Simulation summary

WC+SOC run on rock-salt SnP finished: theoretical band gap = 0.00 eV
DD-RSH-CAM run on cubic CaZrF6, biaxial ε∥ = +1.6%, (001) plane finished: theoretical band gap = 14.32 eV
HSE06 run on VGa in Cmcm, biaxial ε∥ = -1.5%, (001) plane finished: theoretical band gap = 0.00 eV; vs expt.: unstrained VGa (phase not stated): band gap = 0 eV (a metal, no gap)
r2SCAN+rVV10 run on PdCuZn in I4mm finished: theoretical band gap = 0.00 eV
Hartree-Fock run on BTe in P-3m1 finished: theoretical band gap = 7.44 eV
HSE12s run on TaNbPd3 in Cmcm, using the TaNbAu3 cell parameters finished: theoretical band gap = 0.00 eV
r²SCAN run on Ru2GeAl in P4/mmm, using the Ru2GeSn cell parameters finished: theoretical band gap = 0.00 eV
DSH run on Mg3BN3 in P63/m, under an applied pressure of 12 GPa finished: theoretical band gap = 4.08 eV
evGW0@r2SCAN run on Hf2GeN4 in P-3m1 finished: theoretical band gap = 1.32 eV
DD-r2SCANH run on CuAuS4Cl2 in C2 finished: theoretical band gap = 1.76 eV
SCAN+rVV10 run on VMnAl in I4mm finished: theoretical band gap = 0.00 eV
DD-r2SCANH run on InAlGa2P3As in Pm finished: theoretical band gap = 2.08 eV